Calculated properties

1. BeCd3Te4 (I-42m): PBE0 mean atomic volume 31.4 Å^3/atom
2. MgHfZrZn (P4mm), (110) surface, 8.7 Å film: EV93 work function φ 3.32 eV
3. Sn₂Te₅ (C2/m), (100) surface, film 5.8 angstroms in thickness: HSE average nearest-neighbor distance 2.820 angstrom, vertical distance between the film's topmost and bottommost nuclei 3.074 angstrom, smallest interatomic separation 2.726 angstrom
4. GaRh₂CaSi (I4mm), As-for-Si substitution, 1 out of 5: BEEF-vdW average DOS within approximately ±0.4 eV of the Fermi level 0.392 states/eV per atom
5. ordered BaMg₀.₇₅Cd₀.₂₅ (Im3̄m): GGA-PBEsol vL (polycrystal) 2.913 km s⁻¹, polycrystalline shear wave velocity 1.668 km s⁻¹, θD from the mean sound velocity 163.8 K
6. SnRaF₆ (R3̄), neutral Li interstitial, 24-atom cell, μi = μi(pure element): r²SCAN (remark: doubtful: the cell isn't fully relaxed) formation enthalpy -0.49 eV
7. Ga₂PdMn (P4/mmm), (110) surface, film 3.9 angstroms in thickness: GGA-PBEsol average nearest-neighbor distance 2.591 angstrom, vertical distance between the film's topmost and bottommost nuclei 2.118 angstrom, smallest interatomic separation 2.582 angstrom
8. GaRhSe₃, neutral Ga vacancy defect in a sheet, 20 atoms/cell: LDA ionization potential (IP) 5.58 eV
9. ZnBe₂Te₃ (Cc), neutral Be-on-Zn antisite, 36 atoms/cell: GGA-PBEsol calculated widest band gap in the vicinity of the Fermi level 1.933 eV, calculated occupied-unoccupied gap 1.933 eV
10. ordered Y₂Se₁.₅S₀.₅Te (C2): HSE θD from the mean sound velocity 234.2 K
11. GaInS₃ (Cmc2₁), two-dimensional structure, 2 layers thick: HSE06+D3(BJ) ionization potential (IP) 7.43 eV
12. SnGeTe2 (C2), Sb substituting for Sn (site 2 of 3), 1 in 9: LDA (remark: doubtful) ΔE_sub 0.71 eV
13. Zr₂Sc₂N₃ (C2/m), (001) surface, film 10.9 angstroms in thickness: HISS+SOC average DOS within approximately ±0.2 eV of the Fermi level 0.356 states/eV per atom
14. ZrCuNaTe₃ (Pnma), (001) surface, film 16.3 angstroms in thickness: PET-MAD-S 1.6 (machine-learned potential) specific surface energy 0.28 J m⁻²
15. ErNa₃Cl₆ (P2₁/c), (010) surface, film 3.6 angstroms in thickness: r2SCAN+SOC largest single-site spin moment (m_max) 2.813 μB, max. abs. orbital moment on a single atom 0.953 μB
16. Mg2In3 (R-3m), neutral In-on-Mg antisite, 35-atom cell, In-rich: LDA (remark: doubtful: it includes the strain energy of another functional's geometry) formation enthalpy 0.07 eV
17. Au4Zn3In (P4/mmm), neutral Zn vacancy (site 2 of 3), 32-atom cell: MS-B86bl average DOS within approximately ±0.4 eV of the Fermi level 0.272 states/eV per atom
18. In₂MgSr₂ (P4/mbm): GGA-PBEsol (remark: without LO-TO splitting) maximum zone-center phonon frequency (no LO-TO splitting) 171 cm⁻¹
19. IrNi5Zn4 (P4/mmm), (101) surface, 7.8 Å film: LDA average DOS within approximately ±0.2 eV of the Fermi level 0.804 states/eV per atom
20. Nb₂ZrC₃ (Immm), neutral C vacancy defect (site 1 of 2), 30 atoms/cell: r2SCAN+SOC average DOS within approximately ±0.4 eV of the Fermi level 0.301 states/eV per atom
21. SnY₅Si₂ (I4/mcm): r²SCAN lattice constant a 7.857 angstrom, cell parameter along the c axis 13.52 angstrom
22. Au₆La₂Ca (P6/mmm): vdW-DF2 average DOS within approximately ±0.4 eV of the Fermi level 0.636 states/eV per atom
23. ordered Mg₀.₅Cd₀.₅I₂ (P2/m), two-dimensional structure, layer count 1: TASK electron affinity 3.29 eV
24. SnIn₂Au₆ (C2/m), (100) surface, film 8.7 angstroms in thickness: HISS calculated band gap 0.00 eV